Simulation summary

According to DFT-HSE06, the (010) surface plane of Ni7Zn3 intermetallic [C2/m, no. 12] (5.4 Å slab) has a calculated E_gap of 0.00 eV. According to DFT-r2SCAN, the (10-10) surface plane of iron aluminum silicide FeAl6Si2 [P-62m, no. 189] (17.3 Å slab) has a work function of 3.94 eV. At the DFT-PBEsol level, a neutral Ga vacancy defect (site 3 of 4) in copper gallium telluride CuGa5Te8 [C2, no. 5] (42-atom supercell, elemental reference states) (remark: doubtful) shows a formation energy E_f of 1.63 eV. According to DFT-HSE06, the (001) Ti5C4O surface [Immm, no. 71] (15.2 Å slab) has a density of electronic states g(E) within roughly 0.2 eV on either side of the Fermi level of 0.199 states/eV per atom. At the DFT-r2SCAN level, a Sr dopant on an In site in indium antimonide-I (sublattice concentration 1/16) shows an a-axis length of 6.607 Å, a ⟨dNN⟩ (dopant site, 4-fold coordination) of 3.146 Å and a lattice volume change on a per-atom basis of 2.333 %. According to DFT-PBEsol, the (110) surface plane of LiMoOsAl intermetallic [F-43m, no. 216] (8.5 Å slab) has a density of electronic states g(E) within roughly 0.2 eV on either side of the Fermi level of 0.708 states/eV per atom. At the DFT-PBEsol level, MgScNi intermetallic [P4/mmm, no. 123] (remark: without LO-TO splitting) shows a highest phonon wavenumber at q = 0 (without LO–TO splitting) of 317 cm⁻¹. According to M05, Mg2Cd2ZnTe5 [I-4m2] has a calculated largest eigenvalue gap in the neighborhood of the Fermi level of 3.175 eV and a calculated energy gap between occupied and unoccupied states of 3.175 eV.